First-principles data

crystal & system & functional & remark & solution energy (taking up corundum and giving off monoclinic HfO2) [eV per Al] & change on doping in the vacuum-level step (face near the dopants minus far face) [eV] \\
\hline
a free-standing (111) film of 6 cation layers cut from monoclinic (P21/c) HfO2 & bare, doped with 2 Al for Hf and 1 O vacancy per 49 Å² cell, dopants in the second cation layer & r2SCAN+rVV10 & not checked against measurements & 1.155 & -0.18 \\